Relaxed structures from a DFT study of CH3NCH2 adsorbed on Si-terminated Mo3Si(110) precovered with 8.9 C per nm²

They can include metastable forms and reference structures, such as a clean host or a free molecule. Learned potentials proposed many of the starting structures, and made any amorphous part.

A slab (C12Mo48Si24), relaxed in rev-vdW-DF2 with the first 32 atoms held:
84
Lattice="11.9807 0 0 -3.9936 11.2955 0 0 0 20" pbc="T T F"
Si 5.99 0 6
Si 9.984 1.412 6
Si 1.997 2.824 6
Si 5.99 4.236 6
Si -1.997 5.648 6
Si 1.997 7.06 6
Si 5.99 8.472 6
Si -1.997 9.884 6
Mo 0.499 0.706 6.865
Mo 3.494 0.706 6.865
Mo -0.499 3.53 6.865
Mo 8.486 3.53 6.865
Mo 4.493 6.354 6.865
Mo 7.488 6.354 6.865
Mo 0.499 9.178 6.865
Mo 3.494 9.178 6.865
Mo 7.987 0.706 7.729
Mo 5.99 2.118 7.729
Mo 3.994 3.53 7.729
Mo 1.997 4.942 7.729
Mo 0 6.354 7.729
Mo -1.997 7.766 7.729
Mo 7.987 9.178 7.729
Mo 5.99 10.589 7.729
Mo 1.498 2.118 8.594
Mo 10.483 2.118 8.594
Mo 6.489 4.942 8.594
Mo 9.485 4.942 8.594
Mo 2.496 7.766 8.594
Mo 5.491 7.766 8.594
Mo -1.498 10.589 8.594
Mo 1.498 10.589 8.594
Si 0.004 4.264 9.404
Si 4 5.643 9.415
Si 3.987 9.92 9.412
Si 7.967 11.294 9.403
Si 4.005 1.42 9.494
Si 7.932 2.795 9.452
Si 7.994 7.103 9.48
Si -0.058 8.395 9.45
Mo 9.389 0.675 10.369
Mo 6.522 0.769 10.436
Mo 2.545 3.567 10.362
Mo 1.445 6.263 10.374
Mo -2.555 9.211 10.355
Mo 6.439 9.289 10.365
Mo 5.459 3.535 10.485
Mo -1.48 6.416 10.538
Mo 10.034 3.464 11.001
Mo 8.034 4.887 11.012
Mo 2.036 9.069 10.983
Mo 0.038 10.473 11.041
Mo 0.029 2.059 11.068
Mo 4.043 7.734 11.08
Mo 1.967 0.599 11.208
Mo 6.049 6.387 11.21
Mo 4.541 1.786 12.099
Mo 0.366 4.646 12.063
Mo 4.159 10.469 12.12
C 10.165 1.56 12.199
Mo 3.424 5.15 12.155
C 2.213 7.167 12.189
Mo 8.496 7.831 12.194
Mo 7.275 10.831 12.18
Mo 8.075 2.205 12.403
C 5.402 4.593 12.39
Mo 0.05 7.777 12.418
C -2.826 10.056 12.479
C 6.484 0.981 12.639
Si 2.046 2.856 12.84
C -1.782 6.94 12.775
Si 5.865 8.598 12.884
Si 10.028 5.111 13.044
Si 1.751 10.601 13.002
C 8.365 4.236 13.068
C 2.807 1.247 13.227
C 6.818 7.071 13.236
C 0.149 9.736 13.224
Si 6.795 5.226 13.453
Si -1.393 10.729 13.469
C 1.948 4.574 13.552
C 5.763 10.298 13.599
Si 9.493 0.783 13.925
Si 1.506 6.332 13.859

A slab (C12Mo48Si24), relaxed in rev-vdW-DF2 with the first 32 atoms held:
84
Lattice="11.9807 0 0 -3.9936 11.2955 0 0 0 20" pbc="T T F"
Si 5.99 0 6
Si 9.984 1.412 6
Si 1.997 2.824 6
Si 5.99 4.236 6
Si -1.997 5.648 6
Si 1.997 7.06 6
Si 5.99 8.472 6
Si -1.997 9.884 6
Mo 0.499 0.706 6.865
Mo 3.494 0.706 6.865
Mo -0.499 3.53 6.865
Mo 8.486 3.53 6.865
Mo 4.493 6.354 6.865
Mo 7.488 6.354 6.865
Mo 0.499 9.178 6.865
Mo 3.494 9.178 6.865
Mo 7.987 0.706 7.729
Mo 5.99 2.118 7.729
Mo 3.994 3.53 7.729
Mo 1.997 4.942 7.729
Mo 0 6.354 7.729
Mo -1.997 7.766 7.729
Mo 7.987 9.178 7.729
Mo 5.99 10.589 7.729
Mo 1.498 2.118 8.594
Mo 10.483 2.118 8.594
Mo 6.489 4.942 8.594
Mo 9.485 4.942 8.594
Mo 2.496 7.766 8.594
Mo 5.491 7.766 8.594
Mo -1.498 10.589 8.594
Mo 1.498 10.589 8.594
Si 0.004 4.264 9.405
Si 4 5.643 9.415
Si 3.987 9.92 9.411
Si 7.967 11.294 9.403
Si 4.005 1.421 9.493
Si 7.933 2.795 9.452
Si 7.995 7.103 9.48
Si -0.059 8.394 9.451
Mo 9.389 0.675 10.368
Mo 6.521 0.77 10.435
Mo 2.545 3.567 10.362
Mo 1.445 6.262 10.375
Mo -2.555 9.21 10.355
Mo 6.44 9.289 10.365
Mo 5.458 3.536 10.487
Mo -1.48 6.416 10.538
Mo 10.033 3.464 11
Mo 8.033 4.887 11.013
Mo 2.035 9.069 10.983
Mo 0.038 10.473 11.04
Mo 0.029 2.058 11.067
Mo 4.043 7.735 11.079
Mo 1.967 0.599 11.207
Mo 6.05 6.39 11.21
Mo 4.539 1.785 12.098
Mo 0.364 4.647 12.064
Mo 4.158 10.469 12.118
C 10.165 1.561 12.199
Mo 3.422 5.152 12.154
C 2.213 7.169 12.189
Mo 8.498 7.833 12.195
Mo 7.274 10.832 12.18
Mo 8.074 2.206 12.403
C 5.404 4.596 12.386
Mo 0.05 7.778 12.418
C -2.827 10.056 12.48
C 6.482 0.983 12.638
Si 2.045 2.856 12.84
C -1.783 6.939 12.774
Si 5.865 8.6 12.884
Si 10.027 5.11 13.045
Si 1.751 10.602 13.002
C 8.364 4.237 13.069
C 2.806 1.248 13.229
C 6.818 7.074 13.237
C 0.149 9.738 13.223
Si 6.795 5.229 13.455
Si -1.393 10.729 13.47
C 1.948 4.575 13.552
C 5.762 10.3 13.599
Si 9.492 0.784 13.925
Si 1.504 6.332 13.86

A slab (C12Mo48Si24), relaxed in rev-vdW-DF2 with the first 32 atoms held:
84
Lattice="11.9807 0 0 -3.9936 11.2955 0 0 0 20" pbc="T T F"
Si 5.99 0 6
Si 9.984 1.412 6
Si 1.997 2.824 6
Si 5.99 4.236 6
Si -1.997 5.648 6
Si 1.997 7.06 6
Si 5.99 8.472 6
Si -1.997 9.884 6
Mo 0.499 0.706 6.865
Mo 3.494 0.706 6.865
Mo -0.499 3.53 6.865
Mo 8.486 3.53 6.865
Mo 4.493 6.354 6.865
Mo 7.488 6.354 6.865
Mo 0.499 9.178 6.865
Mo 3.494 9.178 6.865
Mo 7.987 0.706 7.729
Mo 5.99 2.118 7.729
Mo 3.994 3.53 7.729
Mo 1.997 4.942 7.729
Mo 0 6.354 7.729
Mo -1.997 7.766 7.729
Mo 7.987 9.178 7.729
Mo 5.99 10.589 7.729
Mo 1.498 2.118 8.594
Mo 10.483 2.118 8.594
Mo 6.489 4.942 8.594
Mo 9.485 4.942 8.594
Mo 2.496 7.766 8.594
Mo 5.491 7.766 8.594
Mo -1.498 10.589 8.594
Mo 1.498 10.589 8.594
Si 11.968 0.008 9.403
Si 7.944 2.799 9.44
Si 0 4.274 9.432
Si 4.012 5.669 9.448
Si -0.086 8.41 9.441
Si 4.004 9.917 9.414
Si 4.013 1.422 9.503
Si 7.981 7.105 9.491
Mo 9.425 0.693 10.325
Mo 2.528 3.588 10.322
Mo 6.55 0.757 10.42
Mo 1.439 6.311 10.404
Mo -2.573 9.232 10.367
Mo 6.447 9.283 10.364
Mo 5.48 3.49 10.471
Mo -1.514 6.373 10.465
Mo 1.994 9.112 10.878
Mo 8.024 4.875 11.017
Mo 0.041 2.098 11.071
Mo 10.016 3.465 11.056
Mo 4.032 7.764 11.14
Mo 0.026 10.491 11.067
Mo 1.99 0.641 11.21
Mo 6.027 6.369 11.235
Mo 4.604 1.789 12.117
Mo 3.5 5.026 12.143
Mo 4.232 10.463 12.125
C 10.165 1.52 12.19
Mo 0.446 4.702 12.183
Mo 8.464 7.805 12.174
Mo -0.276 7.884 12.218
Mo 7.303 10.826 12.153
Mo 8.027 2.083 12.379
C 5.466 4.488 12.427
C -2.803 10.103 12.469
C 6.485 0.696 12.66
Si 2.046 2.833 12.806
C 2.942 8.91 12.794
C -1.87 6.875 12.88
Si 2.057 7.181 12.876
Si 5.998 8.58 12.914
C 8.426 4.133 13.034
Si 10.059 5.046 13.102
C 2.852 1.275 13.241
C 0.053 9.737 13.195
Si 1.775 10.332 13.173
C 6.845 6.998 13.266
C 1.966 4.648 13.444
Si 6.864 5.145 13.443
Si -1.412 10.778 13.497
C 5.828 10.273 13.606
Si 9.522 0.76 13.942

A slab (C14H5Mo48NSi24), relaxed in rev-vdW-DF2 with the first 32 atoms held:
92
Lattice="11.9807 0 0 -3.9936 11.2955 0 0 0 25" pbc="T T F"
Si 5.99 0 6
Si 9.984 1.412 6
Si 1.997 2.824 6
Si 5.99 4.236 6
Si -1.997 5.648 6
Si 1.997 7.06 6
Si 5.99 8.472 6
Si -1.997 9.884 6
Mo 0.499 0.706 6.865
Mo 3.494 0.706 6.865
Mo -0.499 3.53 6.865
Mo 8.486 3.53 6.865
Mo 4.493 6.354 6.865
Mo 7.488 6.354 6.865
Mo 0.499 9.178 6.865
Mo 3.494 9.178 6.865
Mo 7.987 0.706 7.729
Mo 5.99 2.118 7.729
Mo 3.994 3.53 7.729
Mo 1.997 4.942 7.729
Mo 0 6.354 7.729
Mo -1.997 7.766 7.729
Mo 7.987 9.178 7.729
Mo 5.99 10.589 7.729
Mo 1.498 2.118 8.594
Mo 10.483 2.118 8.594
Mo 6.489 4.942 8.594
Mo 9.485 4.942 8.594
Mo 2.496 7.766 8.594
Mo 5.491 7.766 8.594
Mo -1.498 10.589 8.594
Mo 1.498 10.589 8.594
Si 11.954 0 9.4
Si 7.934 2.795 9.449
Si 0.003 4.264 9.405
Si 4 5.643 9.414
Si -0.059 8.39 9.45
Si 3.989 9.925 9.416
Si 4.009 1.417 9.489
Si 7.994 7.098 9.483
Mo -2.558 9.211 10.349
Mo 9.387 0.672 10.378
Mo 6.525 0.767 10.431
Mo 2.554 3.568 10.36
Mo 1.448 6.264 10.375
Mo 6.43 9.286 10.361
Mo 5.456 3.532 10.488
Mo -1.474 6.418 10.55
Mo 10.032 3.465 11.005
Mo 8.034 4.886 11.012
Mo 2.038 9.074 10.983
Mo 0.033 10.461 11.047
Mo 0.036 2.064 11.064
Mo 4.043 7.733 11.082
Mo 1.975 0.614 11.184
Mo 6.042 6.377 11.212
Mo 4.555 1.774 12.116
Mo 0.372 4.648 12.065
C 10.175 1.561 12.194
Mo 3.425 5.148 12.161
C 2.211 7.17 12.193
Mo 8.485 7.799 12.158
Mo 4.135 10.482 12.154
Mo 7.29 10.816 12.164
Mo 8.072 2.192 12.399
C 5.402 4.581 12.397
Mo 0.057 7.798 12.44
C -2.797 10.048 12.432
C 6.49 0.943 12.649
Si 2.064 2.85 12.824
C -1.778 6.955 12.781
Si 5.86 8.588 12.874
Si 10.034 5.121 13.037
Si 1.682 10.588 12.998
C 8.376 4.226 13.062
C 2.813 1.235 13.241
C 6.821 7.068 13.247
C 0.072 9.752 13.299
Si 6.801 5.22 13.452
Si -1.457 10.736 13.544
C 1.948 4.565 13.556
C 5.78 10.294 13.584
Si 9.548 0.795 13.93
Si 1.513 6.328 13.864
H -3.012 8.573 15.035
N -2.27 10.522 15.254
H 1.265 1.219 15.402
C 1.139 0.22 15.829
H -1.425 8.693 15.827
C -2.419 9.157 15.759
H 0.532 0.07 16.727
H -2.919 9.158 16.736

A slab (C14H5Mo48NSi24), relaxed in rev-vdW-DF2 with the first 32 atoms held:
92
Lattice="11.9807 0 0 -3.9936 11.2955 0 0 0 25" pbc="T T F"
Si 5.99 0 6
Si 9.984 1.412 6
Si 1.997 2.824 6
Si 5.99 4.236 6
Si -1.997 5.648 6
Si 1.997 7.06 6
Si 5.99 8.472 6
Si -1.997 9.884 6
Mo 0.499 0.706 6.865
Mo 3.494 0.706 6.865
Mo -0.499 3.53 6.865
Mo 8.486 3.53 6.865
Mo 4.493 6.354 6.865
Mo 7.488 6.354 6.865
Mo 0.499 9.178 6.865
Mo 3.494 9.178 6.865
Mo 7.987 0.706 7.729
Mo 5.99 2.118 7.729
Mo 3.994 3.53 7.729
Mo 1.997 4.942 7.729
Mo 0 6.354 7.729
Mo -1.997 7.766 7.729
Mo 7.987 9.178 7.729
Mo 5.99 10.589 7.729
Mo 1.498 2.118 8.594
Mo 10.483 2.118 8.594
Mo 6.489 4.942 8.594
Mo 9.485 4.942 8.594
Mo 2.496 7.766 8.594
Mo 5.491 7.766 8.594
Mo -1.498 10.589 8.594
Mo 1.498 10.589 8.594
Si 11.954 0 9.4
Si 7.934 2.795 9.449
Si 0.003 4.264 9.405
Si 4 5.643 9.414
Si -0.059 8.39 9.449
Si 3.989 9.925 9.415
Si 4.009 1.417 9.489
Si 7.994 7.099 9.483
Mo 9.387 0.672 10.378
Mo 6.525 0.767 10.431
Mo 2.554 3.568 10.36
Mo 1.448 6.264 10.374
Mo -2.558 9.212 10.35
Mo 6.43 9.286 10.361
Mo 5.456 3.533 10.488
Mo -1.474 6.418 10.549
Mo 10.032 3.465 11.005
Mo 8.034 4.886 11.012
Mo 2.038 9.074 10.983
Mo 0.033 10.461 11.046
Mo 0.036 2.064 11.064
Mo 4.042 7.733 11.082
Mo 1.975 0.615 11.184
Mo 6.042 6.377 11.212
Mo 4.556 1.775 12.116
Mo 0.371 4.648 12.065
C 10.175 1.561 12.195
Mo 3.424 5.148 12.161
C 2.21 7.17 12.193
Mo 8.485 7.799 12.158
Mo 4.136 10.481 12.152
Mo 7.29 10.817 12.164
Mo 8.071 2.193 12.399
C 5.401 4.582 12.397
Mo 0.056 7.797 12.439
C -2.798 10.05 12.435
C 6.489 0.944 12.65
Si 2.063 2.849 12.824
C -1.778 6.955 12.781
Si 5.86 8.589 12.874
Si 10.034 5.121 13.037
Si 1.684 10.588 12.998
C 8.375 4.227 13.062
C 2.814 1.236 13.242
C 6.821 7.068 13.247
C 0.073 9.752 13.296
Si 6.8 5.22 13.452
Si -1.457 10.736 13.544
C 1.948 4.565 13.556
C 5.78 10.294 13.585
Si 9.544 0.795 13.928
Si 1.512 6.328 13.864
H 8.897 8.613 15.046
N -2.25 10.524 15.263
H 1.372 1.234 15.456
H -1.462 8.651 15.771
C -2.436 9.158 15.753
C 1.221 0.235 15.873
H 0.639 0.094 16.789
H -2.894 9.164 16.75

A slab (C14H5Mo48NSi24), relaxed in rev-vdW-DF2 with the first 32 atoms held:
92
Lattice="11.9807 0 0 -3.9936 11.2955 0 0 0 25" pbc="T T F"
Si 5.99 0 6
Si 9.984 1.412 6
Si 1.997 2.824 6
Si 5.99 4.236 6
Si -1.997 5.648 6
Si 1.997 7.06 6
Si 5.99 8.472 6
Si -1.997 9.884 6
Mo 0.499 0.706 6.865
Mo 3.494 0.706 6.865
Mo -0.499 3.53 6.865
Mo 8.486 3.53 6.865
Mo 4.493 6.354 6.865
Mo 7.488 6.354 6.865
Mo 0.499 9.178 6.865
Mo 3.494 9.178 6.865
Mo 7.987 0.706 7.729
Mo 5.99 2.118 7.729
Mo 3.994 3.53 7.729
Mo 1.997 4.942 7.729
Mo 0 6.354 7.729
Mo -1.997 7.766 7.729
Mo 7.987 9.178 7.729
Mo 5.99 10.589 7.729
Mo 1.498 2.118 8.594
Mo 10.483 2.118 8.594
Mo 6.489 4.942 8.594
Mo 9.485 4.942 8.594
Mo 2.496 7.766 8.594
Mo 5.491 7.766 8.594
Mo -1.498 10.589 8.594
Mo 1.498 10.589 8.594
Si 11.95 0.005 9.377
Si -0.001 4.274 9.415
Si 3.997 5.638 9.415
Si 7.997 7.06 9.433
Si 3.993 9.904 9.417
Si 4.011 1.446 9.457
Si 7.926 2.773 9.463
Si -0.055 8.4 9.456
Mo -2.606 9.171 10.326
Mo 9.409 0.636 10.38
Mo 2.526 3.571 10.385
Mo 1.427 6.27 10.389
Mo 6.54 9.226 10.374
Mo 6.505 0.759 10.5
Mo 5.452 3.558 10.483
Mo -1.532 6.467 10.561
Mo 10.03 3.458 10.999
Mo 8.024 4.876 11.007
Mo 2.022 9.095 11.036
Mo 0.032 10.531 10.984
Mo 0.036 2.06 11.069
Mo 4.037 7.733 11.068
Mo 1.961 0.604 11.173
Mo 6.085 6.423 11.216
Mo 4.4 1.844 12.081
Mo 0.353 4.663 12.082
Mo 4.297 10.358 12.078
C 10.182 1.555 12.183
Mo 3.414 5.16 12.158
C 2.249 7.141 12.203
Mo 7.342 10.835 12.156
C -2.652 10.023 12.266
Mo 8.053 2.2 12.397
C 5.398 4.659 12.377
Mo 0.147 7.794 12.448
Mo 8.669 7.97 12.58
C 6.259 1.296 12.68
C -1.635 6.883 12.729
Si 2.002 2.813 12.889
Si 5.914 8.578 12.896
Si 10.019 5.073 13.045
C 0.36 9.832 13.026
Si 1.963 10.774 13.034
C 8.352 4.24 13.073
C 2.764 1.175 13.243
C 6.87 7.073 13.263
Si 6.79 5.235 13.466
Si -1.36 10.609 13.516
C 1.951 4.549 13.566
C 5.878 10.294 13.601
Si 9.454 0.752 13.863
Si 1.545 6.313 13.889
C -2.957 8.713 14.683
N -2.036 9.829 14.896
H 8.014 8.978 15.049
H -2.604 7.835 15.258
C -1.489 9.96 16.237
H -0.8 10.818 16.285
H -0.932 9.051 16.535
H -2.293 10.125 16.974

A slab (C14H5Mo48NSi24), relaxed in rev-vdW-DF2 with the first 32 atoms held:
92
Lattice="11.9807 0 0 -3.9936 11.2955 0 0 0 25" pbc="T T F"
Si 5.99 0 6
Si 9.984 1.412 6
Si 1.997 2.824 6
Si 5.99 4.236 6
Si -1.997 5.648 6
Si 1.997 7.06 6
Si 5.99 8.472 6
Si -1.997 9.884 6
Mo 0.499 0.706 6.865
Mo 3.494 0.706 6.865
Mo -0.499 3.53 6.865
Mo 8.486 3.53 6.865
Mo 4.493 6.354 6.865
Mo 7.488 6.354 6.865
Mo 0.499 9.178 6.865
Mo 3.494 9.178 6.865
Mo 7.987 0.706 7.729
Mo 5.99 2.118 7.729
Mo 3.994 3.53 7.729
Mo 1.997 4.942 7.729
Mo 0 6.354 7.729
Mo -1.997 7.766 7.729
Mo 7.987 9.178 7.729
Mo 5.99 10.589 7.729
Mo 1.498 2.118 8.594
Mo 10.483 2.118 8.594
Mo 6.489 4.942 8.594
Mo 9.485 4.942 8.594
Mo 2.496 7.766 8.594
Mo 5.491 7.766 8.594
Mo -1.498 10.589 8.594
Mo 1.498 10.589 8.594
Si 0.004 4.263 9.404
Si 4 5.642 9.414
Si -0.06 8.39 9.448
Si 3.99 9.924 9.412
Si 7.963 11.294 9.402
Si 4.008 1.422 9.483
Si 7.931 2.796 9.452
Si 7.996 7.105 9.485
Mo 9.388 0.673 10.371
Mo 6.519 0.77 10.434
Mo 2.551 3.565 10.368
Mo 1.448 6.26 10.373
Mo -2.552 9.216 10.362
Mo 6.438 9.285 10.363
Mo 5.456 3.539 10.492
Mo -1.479 6.418 10.547
Mo 10.034 3.465 11.001
Mo 8.038 4.89 11.014
Mo 2.039 9.071 10.977
Mo 0.038 10.471 11.034
Mo 0.036 2.061 11.066
Mo 4.042 7.732 11.08
Mo 1.978 0.61 11.187
Mo 6.049 6.385 11.215
Mo 4.535 1.783 12.111
Mo 0.369 4.647 12.064
Mo 4.154 10.468 12.125
C 10.168 1.564 12.193
Mo 3.421 5.151 12.161
C 2.208 7.171 12.19
Mo 8.499 7.822 12.194
Mo 7.289 10.822 12.165
Mo 8.06 2.201 12.388
C 5.396 4.594 12.397
Mo 0.048 7.788 12.418
C -2.806 10.057 12.47
C 6.46 0.984 12.652
Si 2.052 2.842 12.843
C -1.781 6.945 12.798
Si 5.862 8.594 12.876
Si 10.03 5.11 13.042
Si 1.726 10.597 12.995
C 8.366 4.23 13.064
C 6.823 7.073 13.246
C 0.112 9.755 13.239
C 2.807 1.231 13.26
Si 6.796 5.225 13.454
Si -1.42 10.722 13.533
C 1.944 4.567 13.556
C 5.777 10.298 13.593
Si 9.493 0.79 13.909
Si 1.508 6.332 13.858
H 8.002 11.019 15.249
N -1.994 10.361 15.329
H -0.741 8.749 15.497
H 1.195 0.938 15.804
C -3.081 11.174 15.87
C -1.538 9.34 15.96
H -1.95 9.059 16.935
H -3.299 10.894 16.909

A slab (C14H5Mo48NSi24), relaxed in rev-vdW-DF2 with the first 32 atoms held:
92
Lattice="11.9807 0 0 -3.9936 11.2955 0 0 0 25" pbc="T T F"
Si 5.99 0 6
Si 9.984 1.412 6
Si 1.997 2.824 6
Si 5.99 4.236 6
Si -1.997 5.648 6
Si 1.997 7.06 6
Si 5.99 8.472 6
Si -1.997 9.884 6
Mo 0.499 0.706 6.865
Mo 3.494 0.706 6.865
Mo -0.499 3.53 6.865
Mo 8.486 3.53 6.865
Mo 4.493 6.354 6.865
Mo 7.488 6.354 6.865
Mo 0.499 9.178 6.865
Mo 3.494 9.178 6.865
Mo 7.987 0.706 7.729
Mo 5.99 2.118 7.729
Mo 3.994 3.53 7.729
Mo 1.997 4.942 7.729
Mo 0 6.354 7.729
Mo -1.997 7.766 7.729
Mo 7.987 9.178 7.729
Mo 5.99 10.589 7.729
Mo 1.498 2.118 8.594
Mo 10.483 2.118 8.594
Mo 6.489 4.942 8.594
Mo 9.485 4.942 8.594
Mo 2.496 7.766 8.594
Mo 5.491 7.766 8.594
Mo -1.498 10.589 8.594
Mo 1.498 10.589 8.594
Si 7.934 2.793 9.449
Si 0.005 4.265 9.407
Si 3.994 5.642 9.412
Si 3.991 9.922 9.412
Si 7.968 11.294 9.406
Si 4.005 1.42 9.496
Si 8.002 7.104 9.474
Si -0.059 8.399 9.453
Mo 9.394 0.675 10.37
Mo 6.523 0.774 10.441
Mo 2.541 3.566 10.361
Mo 1.438 6.265 10.372
Mo -2.561 9.216 10.365
Mo 6.446 9.281 10.369
Mo 5.461 3.534 10.47
Mo -1.485 6.426 10.534
Mo 10.036 3.467 10.998
Mo 8.032 4.889 11.012
Mo 2.042 9.07 10.981
Mo 0.041 10.476 11.043
Mo 0.03 2.062 11.069
Mo 4.047 7.729 11.079
Mo 1.975 0.607 11.213
Mo 6.054 6.378 11.172
Mo 4.552 1.811 12.101
Mo 0.359 4.66 12.068
Mo 3.437 5.139 12.144
Mo 4.167 10.466 12.12
C 10.168 1.56 12.201
C 2.215 7.169 12.186
Mo 8.478 7.806 12.2
Mo 7.281 10.823 12.182
Mo 8.076 2.211 12.41
C 5.4 4.554 12.415
Mo 0.053 7.784 12.414
C -2.819 10.064 12.48
C 6.49 0.986 12.645
Si 2.028 2.856 12.84
C -1.779 6.951 12.773
Si 5.876 8.576 12.877
Si 9.995 5.12 13.026
Si 1.758 10.602 12.994
C 8.33 4.254 13.098
C 2.817 1.262 13.239
C 0.153 9.743 13.226
C 6.807 7.038 13.267
Si 6.769 5.206 13.49
Si -1.386 10.739 13.471
C 1.958 4.573 13.557
C 5.763 10.283 13.597
Si 9.502 0.774 13.919
Si 1.514 6.336 13.857
H 4.219 5.085 15.208
N 6.288 4.763 15.293
H 7.793 3.386 15.485
H 5.188 6.485 15.734
C 5.081 5.395 15.822
C 6.911 3.846 15.941
H 6.556 3.519 16.925
H 4.915 5.106 16.869

A slab (C12Mo48Si24), relaxed in rev-vdW-DF2 with the first 32 atoms held:
84
Lattice="11.9807 0 0 -3.9936 11.2955 0 0 0 25" pbc="T T F"
Si 5.99 0 6
Si 9.984 1.412 6
Si 1.997 2.824 6
Si 5.99 4.236 6
Si -1.997 5.648 6
Si 1.997 7.06 6
Si 5.99 8.472 6
Si -1.997 9.884 6
Mo 0.499 0.706 6.865
Mo 3.494 0.706 6.865
Mo -0.499 3.53 6.865
Mo 8.486 3.53 6.865
Mo 4.493 6.354 6.865
Mo 7.488 6.354 6.865
Mo 0.499 9.178 6.865
Mo 3.494 9.178 6.865
Mo 7.987 0.706 7.729
Mo 5.99 2.118 7.729
Mo 3.994 3.53 7.729
Mo 1.997 4.942 7.729
Mo 0 6.354 7.729
Mo -1.997 7.766 7.729
Mo 7.987 9.178 7.729
Mo 5.99 10.589 7.729
Mo 1.498 2.118 8.594
Mo 10.483 2.118 8.594
Mo 6.489 4.942 8.594
Mo 9.485 4.942 8.594
Mo 2.496 7.766 8.594
Mo 5.491 7.766 8.594
Mo -1.498 10.589 8.594
Mo 1.498 10.589 8.594
Si 0.004 4.263 9.405
Si 4.001 5.643 9.415
Si 3.988 9.92 9.411
Si 7.967 11.294 9.403
Si 4.005 1.42 9.492
Si 7.933 2.795 9.452
Si 7.995 7.103 9.48
Si -0.059 8.394 9.451
Mo 9.389 0.674 10.369
Mo 6.522 0.77 10.436
Mo 2.545 3.567 10.362
Mo 1.446 6.262 10.375
Mo -2.554 9.21 10.355
Mo 6.44 9.289 10.364
Mo 5.458 3.535 10.486
Mo -1.48 6.416 10.538
Mo 10.033 3.465 11.001
Mo 8.033 4.886 11.014
Mo 2.035 9.069 10.983
Mo 0.037 10.473 11.039
Mo 0.029 2.058 11.068
Mo 4.043 7.735 11.079
Mo 1.967 0.6 11.207
Mo 6.05 6.391 11.21
Mo 4.54 1.785 12.098
Mo 0.365 4.645 12.063
Mo 4.158 10.469 12.117
C 10.166 1.561 12.199
Mo 3.423 5.152 12.155
C 2.214 7.168 12.189
Mo 8.496 7.833 12.195
Mo 7.274 10.832 12.18
Mo 8.075 2.205 12.405
C 5.406 4.596 12.385
Mo 0.05 7.777 12.417
C -2.827 10.056 12.48
C 6.483 0.983 12.639
Si 2.044 2.855 12.841
C -1.784 6.94 12.774
Si 5.865 8.601 12.884
Si 10.029 5.112 13.045
Si 1.75 10.603 12.999
C 8.365 4.237 13.07
C 2.807 1.246 13.228
C 6.817 7.074 13.236
C 0.149 9.736 13.223
Si 6.796 5.229 13.455
Si -1.393 10.728 13.469
C 1.95 4.575 13.552
C 5.761 10.3 13.6
Si 9.493 0.785 13.925
Si 1.505 6.332 13.859
